Calculated properties

## orthorhombic Au3La4Li in Pmm2
r²SCAN results
formation energy: -0.6 eV/atom

## CoPt in P-3m1
r²SCAN results
magnetic moment: 1.1 μB/atom
expt.: CoPt (tetragonal, P4/mmm): saturation moment per atom 1.18 μB (low temperature)

## triclinic C14H10N4O4 in P-1
r2SCAN+rVV10 results
calculated band gap: 2.9 eV

## rhombohedral BrF2Na in R-3m, -1.2% biaxial strain in the (0001) plane
HSE06 results
lattice constant a: 3.742 Å
lattice constant c: 17.98 Å
density: 3.219 g/cm³
mean distance to the nearest neighbour: 2.079 Å
shortest distance from Na to its first shell of neighbours: 2.390 Å
longest distance from Na to its first shell of neighbours: 2.390 Å

## orthorhombic Cu3IrPt2 in Pmmm
PBEsol results
elastic Debye temperature: 302.9 K

## orthorhombic As4BGa4P in Imm2, +2% biaxial strain in the (100) plane
GW (G0W0 from r2SCAN) results
calculated smallest direct gap: 0.882 eV

## orthorhombic Hg2RbScTe4 in I222
LDA results
electron effective mass: 0.44 m_e

## orthorhombic Ag2BiSnTe4 in Imma, Imma order with 46% unlike pairs
WC results
calculated band gap: 0.0 eV

## monoclinic Au3GaMn in P2_1/m, spins alternating (010) planes
PBEsol results
density: 14.79 g/cm³
mean distance to the nearest neighbour: 2.735 Å

## orthorhombic Cd5FeZr6 in Immm
PBEsol results
volume: 20 Å³/atom

## rhombohedral Co3Cu2Ni2 in R3m
PET-OMat-S (machine-learned potential) results
shear modulus (Hill average): 78.99 GPa
Young's modulus (Hill average): 206.2 GPa
elastic constant C11: 316.5 GPa
elastic constant C12: 124.5 GPa
elastic constant C13: 95.28 GPa
elastic constant C33: 327.1 GPa

## rhombohedral N7Ru5VZr in R3m
r2SCAN+rVV10 results
calculated band gap: 0.0 eV